First-principles data

the aqueous cleavage of the Si-O bond of SiF3-OB(OH)2 (a cluster model of borosilicate glass) by acid hydrolysis with H3O⁺, 3 further explicit waters, etchant at 1 mol/L, associative path
functional: r²SCAN-D4/SMD//B3LYP-D4
remark: this method missed its lab check; probably too high, as the hydronium must stay beside the bond
Gibbs energy of the reactant complex relative to the separated reactants (25 °C): 31.0 kJ/mol
Gibbs energy of the first intermediate relative to the separated reactants (adduct, 25 °C): 36.7 kJ/mol
Gibbs energy of the second transition state relative to the separated reactants (Si-O forms, 25 °C): 64.6 kJ/mol
Gibbs energy of the second intermediate relative to the separated reactants (adduct, 25 °C): 48.4 kJ/mol
Gibbs energy of the third intermediate relative to the separated reactants (adduct, 25 °C): 46.3 kJ/mol
Gibbs energy of the fourth transition state relative to the separated reactants (Si-O breaks and H transfer, 25 °C): 54.4 kJ/mol

subsurface interstitial Cl under the Al/Ni-terminated NiAl(110) surface, 1.4 Cl atoms/nm², most stable site 2.15 to 4.3 Å deep
functional: rev-vdW-DF2
remark: this method missed its lab check on pure metals
absorption energy (Cl taken from gaseous HCl minus ½ H2, negative if exothermic): 5.49 eV
energy relative to Cl on the surface: 6.57 eV

low quartz (silicon dioxide), C_Si-C_Si associate, charge +1, spin 1/2, about C1 symmetry, nucleus: O with 1 Si at 1.66 Å, with the most spin
functional: r²SCAN on HSE06 geometries
remark: in a test radical the isotropic part was over 25% off the all-electron value
isotropic ¹⁷O hyperfine coupling a: -92.6 MHz
axial ¹⁷O hyperfine coupling b (A∥ = a + 2b): -134 MHz

gaseous CoCp(CO)(N2)
functional: ωB97M(2)//PBE0-D3(BJ)
remark: a ground state's spin is unsure
energy of the triplet relative to the singlet: 172.0 kJ/mol

a rearranged form of fluorinated rutile TiO2(110), with terminal F and bridging F, after adsorbing 0.9 HF per nm², 1.15 nm² cell
functional: r²SCAN+rVV10
remark: sensitive to the slab's thickness
number of broken back bonds in the cell: 0.0

Er-doped polar orthorhombic HfO2 (Pca2₁) with Er on 12.5% of cation sites and charge-compensating vacancies on 3.12% of O sites, zero stress, one Hf28Er4O62 SQS supercell, coherent switching path through the t-phase
functional: r²SCAN+rVV10
mean travel of the anions relative to the cations: 0.416 Å
effective charge of an anion over its travel: -1.99 e

the aqueous conversion of [Ta(C5H7O2)(OH)4] (octahedral, singlet, ligand bound by 2 carbonyl O) to [TaO(C5H7O2)(OH)2] (square pyramidal, singlet, ligand bound by 2 carbonyl O), balanced by liquid water; ligand, in any protonation state: acetylacetonate
functional: ωB97M-V/SMD//B3LYP-D4 with no outer waters
remark: not checked against measurements
standard Gibbs energy change at 25 °C: 24.2 kJ/mol

borophosphosilicate glass with three B and two P to 14 Si (modelled as Si28B6P4O75), reaction P=O + H2O → P(OH)-OH of one molecule with one P=O bond, at one 1.46 Å bond picked for a low transition state, with the attacked P bonded to 4 O, and the double bond's O to 1 P
functional: PBE0-D3(BJ) on r²SCAN+rVV10 geometries
remark: the glass is a bond-switching model; a higher saddle may lie on the way
calculated gap of the cell at Γ (at the transition state): 7.35 eV

HCOOH adsorbed on Ru(10-15)
functional: r²SCAN+rVV10//rev-vdW-DF2
remark: the same calculation in rev-vdW-DF2 missed its lab check; some starts fell apart, so it may be short-lived
adsorption energy (negative if bound): -1.60 eV
formation energy (against H2O(g), CH4(g) and H2(g)): 0.66 eV

gas-phase dissociative ionization e⁻ + nPrNH2 → C2H5 + CH2NH2⁺ + 2 e⁻, parent molecule: propylamine
functional: CCSD(T)//ωB97X-D3(BJ)
thermochemical threshold energy at 0 K: 9.67 eV

gaseous P(NHMe)3
functional: PBE0-D3(BJ)
dipole moment: 1.41 D
HOMO energy: -5.85 eV
calculated HOMO-LUMO gap: 5.63 eV
zero-point energy: 435.5 kJ/mol
standard entropy at 298 K: 416 J/(mol K)
harmonic wavenumber of the strongest infrared band: 1127 cm-1

amorphous Si3N4 with 4.3 NH2 and 4.3 NH per nm², carrying the product of N-H* + MoF6 → N-MoF5* + HF, reaction MoF5* + H2 → MoHF4* + HF, 1.16 nm² cell, gas at 10 Pa
functional: transition-state theory on HSE06-D3(BJ)//r²SCAN+rVV10
remark: not checked against measurements; its edge-sharing tetrahedra may be unusually reactive; one patch of a glass that a learned potential made; the precursor's own reaction is doubtful; the saddle may be that of another motion; the slab has a lower form
Arrhenius activation energy of the reaction from the adsorbed state (250 °C): 1.07 eV
log10 of the rate constant of the reaction from the adsorbed state in s⁻¹ (250 °C): -1.0
log10 of the reverse rate constant in s⁻¹ (250 °C): 7.4
log10 of the reaction probability per collision (250 °C): -13.5

amorphous MoO3 with 4.1 OH per nm² (a model of molybdenum's native oxide), tricarbonyl(1,3-cyclohexadiene)ruthenium adsorbed, 1.46 nm² cell
functional: rev-vdW-DF2//r²SCAN+rVV10
remark: not checked against measurements; an electron probably moves on adsorption; one patch of a glass that a learned potential made
molecular adsorption energy (negative if bound): -0.88 eV

interstitial H in amorphous In-Ga oxide (In:Ga = 3:1), 180-atom sample no. 3
functional: DD-PBE0
remark: a learned potential made the glass; the activation energy is too high, to judge by measurements
long-range migration barrier from the deepest site (charge +1): 1.28 eV

Ru monomer on Cu(111) with a quarter of the first-layer atoms replaced by Mg
functional: r²SCAN+rVV10
remark: functionals disagree on its spin; the added element's arrangement is assumed
distance to the nearest Cu atom (at the easiest hop's saddle): 2.28 Å
height above the clean surface's outermost atom (at the easiest hop's saddle): 1.27 Å
Bader charge (at the easiest hop's saddle): -0.59 e
magnitude of its Hirshfeld spin moment (at the easiest hop's saddle): 2.05 μB

the gas-phase dissociative ionization e⁻ + ZrCl(OH)3 → ZrCl(OH)2⁺ + OH + 2 e⁻
functional: ωB97M-V//ωB97X-D3(BJ)
remark: not checked against measurements
thermochemical threshold energy at 0 K: 12.25 eV